r2SCAN with a full core hole run on a-InGaZnO4, O atom (neighbours Zn at 2.04 Å (which has 4 O), In at 2.08 Å (5 O), Zn at 2.09 Å (4 O), In at 2.11 Å (5 O); 2.75 Å from the defect) at an O vacancy (charge 0; the missing O was bonded to 2 In and 1 Zn; nearest metals Zn at 1.7 Å, In at 1.8 Å, In at 2.2 Å, Zn at 2.7 Å and Zn at 3.1 Å), 1 eV line broadening, absolute energy scale set by the measured peak of ZnO (remark: such values missed their lab check; a learned potential made the glass) finished: O K-edge XANES onset energy at σ = 0.25 Mb = 531.31 eV, O K-edge absorption centroid position in the 528–548 eV window = 538.58 eV, X-ray absorption peak energy Ep (O K edge, 1st of 3 peaks) = 532.4 eV, O K-edge XAS peak position (peak 2 of 3) = 535.5 eV, energy of the 3rd of 3 absorption maxima at the oxygen K edge = 538.2 eV